Simulation summary

We ran r²SCAN on MgTa4O11 [C2] and found that its net magnetization is 0.0 μB/atom.
We ran r2SCAN+U on O14Sr5W3 [P21/c, monoclinic] and found that its net magnetization is 0.0 μB/atom.
When AsHgP [Pna21, orthorhombic] is calculated with r2SCANh, the net magnetization is 0.0 μB/atom.
When Na2S5Si2 [Pbcn, orthorhombic] is calculated with HSE, the net magnetization is 0.0 μB/atom.
We ran r2SCAN+rVV10 on Bi2KZn2 [I4/mmm, tetragonal] and found that its net magnetization is 0.0 μB/atom.
We ran r²SCAN on ZrPd5Si [P4/mmm] and found that its net magnetization is 0.0 μB/atom.
When AsBaHgRb [F-43m, cubic] is calculated with r2SCAN+rVV10, the net magnetization is 0.0 μB/atom.
We ran r²SCAN on Bi2Nb8O7 [I4/mmm, tetragonal] and found that its net magnetization is 0.0 μB/atom.
We ran r²SCAN on F2O3Ti2 [C2/c, monoclinic] and found that its net magnetization is 0.0 μB/atom.
We ran r²SCAN on Si4TiV9W2 [P-4m2, tetragonal] and found that its net magnetization is 0.0 μB/atom.
When AlC2N4Na [Pbcn, orthorhombic] is calculated with B3LYP, the net magnetization is 0.0 μB/atom.
When GaO4RhZn [Imma, orthorhombic] is calculated with r²SCAN, the net magnetization is 0.0 μB/atom.